Calculations on Y2AgAuO4 (P-6m2) with r2SCAN yield an electron effective mass of 0.90 m_e. With r2SCAN, we obtain for Zn2Ag2MgBa (P-3m1) a permittivity at 633 nm (ε1) of -11 and a permittivity at 633 nm (ε2) of 13. With r2SCAN, we obtain for TaBO4 (I4_1/amd) a cohesive energy with spin-orbit coupling of 7.10 eV/atom. Calculations on CuPdRhV (P4mm) with r2SCAN yield a magnetic moment of 0.00 μB/atom. With r2SCAN, we obtain for ordered Ga0.375Al0.625 (Cmmm) a mean Bader basin volume (Ga) of 19.4 Å³ and a mean Bader basin volume (Al) of 14.5 Å³. Calculations on La6As2PTe3 (C2/m) with r2SCAN+rVV10 yield a states at the Fermi level of 0.43 per eV per atom. With r2SCAN, we obtain for Ga3Pt2Mg4 (C2/m) a unscreened plasma energy of free electrons of 4.77 eV, a least unscreened plasma energy over polarisations of 3.91 eV, a lowest plasmon of 14.74 eV, a plasmonic quality −ε1/ε2 at 633 nm of 0.40, a sunlight absorbed by an opaque piece of 35 % and a daylight through a 10 nm film of 24 %. With r2SCAN, we obtain for Au2IrY5 (Pbam) an interband ε2 (3 eV) of 8.7 and an interband ε2 (5 eV) of 7.8.